DFT results

## Sr3Al10Si2 (space group I4/mmm, no. 139)
DFT (r2SCAN) results
γ (most stable face and termination): 0.71 J m⁻²

## (201) MgAs2O4 surface (space group P42/mbc, no. 135)
DFT (r2SCAN) results
IP: 6.02 eV

## Ti2C (space group I41/amd), dilute Cu solute
DFT (r2SCAN) results
solution enthalpy ΔH_sol of copper: 2.35 eV
E_sol(Cu) at the solubility limit: 2.70 eV
change in supercell volume due to one Cu atom: 10.1 Å³
heat of solution at saturation minus that from the element: 0.35 eV

## CsLi11TaSb3S16 (space group P-1, no. 2)
r²SCAN+rVV10 results
average volume per atom: 23.5 Å^3/atom

## SrSn3F12 (space group P21, no. 4)
DFT (r2SCAN) results
modulus of rigidity: 13 GPa
Young's modulus: 31 GPa

## IrCuGe2 (space group Pnnm)
DFT (r2SCAN) results
D_calc: 10.58 g/cm^3
formation energy with respect to competing phases: 46 meV atom⁻¹
energy of cohesion: 4.85 eV/atom
electronic density of states at the Fermi level N(EF): 0.34 per eV per atom

## MgIn10Se10S6 (space group R3m, no. 160)
DFT (r2SCAN) results
enthalpy of formation: -0.77 eV/atom

## BeAl2SiO6 (space group Pnma, no. 62), chlorine interstitial (Cl_i)
r²SCAN+rVV10, against HSE06's band edges results
donor transition level below the conduction band minimum: 3.76 eV
acceptor energy level EA measured from the top of the valence band: 4.20 eV
deepest defect transition level, from the nearer of the VBM and CBM: 3.76 eV

## PdPtSb2Se2 (space group P21)
r²SCAN+rVV10 results
D_calc: 9.05 g/cm^3
formation energy with respect to competing phases: 13 meV atom⁻¹
energy of cohesion: 4.02 eV/atom
electronic density of states at the Fermi level N(EF): 0.52 per eV per atom

## CrICl (space group Cm, no. 8)
r²SCAN+U+rVV10 results
average volume per atom: 28.4 Å^3/atom

## NaSc5Ir4Ag2 (space group P4/mmm, no. 123)
DFT (r2SCAN) results
D_calc: 9.51 g/cm^3
formation energy with respect to competing phases: 27 meV atom⁻¹
energy of cohesion: 5.41 eV/atom
electronic density of states at the Fermi level N(EF): 0.27 per eV per atom

## Lu2Zn4HfO4S5 (space group C222, no. 21)
DFT (r2SCAN) results
enthalpy of formation: -2.22 eV/atom

## CoNi3Ge4 (space group Pmn21, no. 31)
DFT (r2SCAN) results
enthalpy of formation: -0.23 eV/atom

## KIr4Si4 (space group P4/mmm, no. 123)
DFT (r2SCAN) results
average volume per atom: 15.4 Å^3/atom

## (211) LaB3N surface (space group I4/mmm, no. 139)
DFT (r2SCAN) results
workfunction: 3.81 eV

## Ac2S3 (space group Pnma)
DFT (r2SCAN) results
average volume per atom: 27.9 Å^3/atom

## (100) α-PdBi2 surface
RPBE results
E_ads of COOH (RPBE): 0.35 eV
E_ads of HCOO (RPBE): -0.40 eV
RPBE adsorption energy difference (COOH minus HCOO): 0.75 eV

## Mn3AlN (space group Pm-3m, no. 221)
r²SCAN+rVV10 results
modulus of rigidity: 88 GPa
Young's modulus: 218 GPa

## La2Au5Ge3 (space group Ibam), (120) surface
DFT (r2SCAN) results
workfunction: 4.13 eV

## LiTa4Os5 (space group C2/m, no. 12)
DFT (r2SCAN) results
B0: 283 GPa

## YCu4P2 (space group R-3m)
DFT (r2SCAN) results
enthalpy of formation: -0.56 eV/atom

## RaO2 (space group I4/mmm, no. 139)
r²SCAN+rVV10 results
enthalpy of formation: -2.05 eV/atom

## (0001) NaInB2N2 surface (space group P63/mmc, no. 194)
DFT (r2SCAN) results
specific surface energy: 0.03 J m⁻²

## La4Ni3Ir (space group P-3m1, no. 164)
DFT (r2SCAN) results
modulus of rigidity: 13 GPa
Young's modulus: 34 GPa